Task: estimate the DFT (PBE) result for BaLa2In3 (P4/mmm).
Answer: magnetic moment 0.0 μB/atom

Task: estimate the VASP (RPBE) result for Rh3Au/Re/Ir(111) at +1.5% strain, 110 °C.
Answer: lowest exchange energy with the second layer 0.86 eV, M-CO stretch of atop CO 435 cm⁻¹ and C-O stretch of atop CO 2024 cm⁻¹

Q: What does r2SCAN meta-GGA give for L21 Rh2FeSn?
A: The density is 10.52 g/cm³, the energy above competing phases is 53 meV/atom, the cohesive energy is 5.03 eV/atom and the states at Fermi level is 0.52 per eV per atom.

Q: What does DFT (PBE) give for the (103) surface plane of LaNi2P2 (I4/mmm) (spin polarization neglected)?
A: The work function is 3.5 eV.

Task: estimate the r²SCAN+rVV10 result for Na2Sn2S3 (C2/c).
Answer: magnetic moment 0.0 μB/atom

Q: What does VASP (PBE) give for the VV⁰ defect in cubic SiC with two tin atoms in back positions at a strain of (−0.35, −0.35, +0.5)%?
A: The zero-field splitting D is 1554 MHz, the contact coupling a of ¹³C at C1 is 73.9 MHz and the dipolar coupling b of ¹³C at C1 is 19.7 MHz.

Q: What does evGW0 from r²SCAN give for Sr2AlSbO6 (Fm-3m)?
A: The least direct gap by evGW0 is 5.50 eV.

Task: estimate the r2SCAN meta-GGA result for RbPd2P2 (I4/mmm).
Answer: formation energy -0.5 eV/atom